Simulation summary

Q: What does DFT (PBEsol) give for perovskite BaSnO3 ((110) film at 0% biaxial strain, space group C2/m, pseudocubic axes a ≤ b) (remark: the same calculation in r2SCAN+rVV10 missed its lab check; its symmetry isn't settled; the gap is narrow, which makes responses unsure; r2SCAN+rVV10 missed a lab check of how strain shifts anatase's soft mode)?
A: The relative weight of the soft mode in the phonon part of the permittivity (E ∥ a) is 0.28, the proportion of the ionic dielectric response along b arising from the soft phonon is 0.13 and the relative weight of the soft mode in the phonon part of the permittivity (E ∥ c) is 0.38.

Task: estimate the DFT-LDA result for Te-doped anatase TiO2 (1 Te replacing Ti per 16 f.u.) (SG P-4m2, σij = 0, ideal anatase axes, a ≤ b) (remark: the same calculation in r2SCAN+rVV10 missed its lab check; functionals give different space groups; the gap is narrow, which makes responses unsure).
Answer: relative weight of the soft mode in the phonon part of the permittivity (E ∥ a) 0.57, proportion of the ionic dielectric response along b arising from the soft phonon 0.57 and relative weight of the soft mode in the phonon part of the permittivity (E ∥ c) 0.57